Computed values

1. antimony telluride iodide (C2/m, monoclinic): r2SCAN with independent particles and HSE06's gap polarization anisotropy of the absorption onset 0.23 eV
2. barium trisulfide (P-42_1m, tetragonal), gap: HSE06, wavelength: 589, thickness: 500: r2SCAN with independent particles and HSE06's gap polarization anisotropy of the absorption onset 0.67 eV, absorption coefficient at 589 nm 0.00 per μm, maximum theoretical power conversion efficiency (PCE) of a solar absorber layer 500 nm thick 9.7 %, independent-particle electronic dielectric constant 5.54
3. CaGe2S5 (Fd-3m, cubic): r2SCAN+rVV10 with independent particles and HSE06's gap polarization anisotropy of the absorption onset 0.00 eV, absorption coefficient at 589 nm 0.00 per μm
4. BaGe2Se5 (Fd-3m): r2SCAN+rVV10 with independent particles and HSE06's gap polarization anisotropy of the absorption onset 0.00 eV, absorption coefficient at 589 nm 0.00 per μm